Calculated properties

HSE06 ΔSCF on r2SCAN+rVV10 geometries predicts that a B atom (bonded to 3 F, and to O of the surface) of intact adsorbed BF3 on clean (001) face of HfO<sub>2</sub> in the monoclinic phase (surface concentration Γ = 0.95 nm⁻²) (remark: its lab check passed, but had no case like this; the surface is metastable, as it has a lower form; partly dissociated, with a bond stretched by over 18%; at best metastable, as a reacted form is lower; a bond of the surface opens) has a BE(B 1s) relative to E<sub>vac</sub> of the surface prior to adsorption (single-line experimental calibration) of 200.04 eV.